Calculated properties

amorphous-phase Nb2O5, reaction Nb-O + CH3OH → Nb-OCH3 + H-O of one molecule with one Nb-O bond, at one 2.15 Å bond picked as typical, with the attacked Nb bonded to 6 O, and the leaving O to 3 Nb at angles of 118° and 131° to the bond, with the molecule beside it, before it reacts by r2SCAN+rVV10 (remark: a learned potential made the glass; other bonds change too) => distance of the departing oxygen atom from the attacked niobium atom 2.17 Å, r(Nb_attacked–O_molecule) 4.35 Å, distance between the O of the molecule and the transferred H 1.00 Å, leaving O–transferred H separation 4.21 Å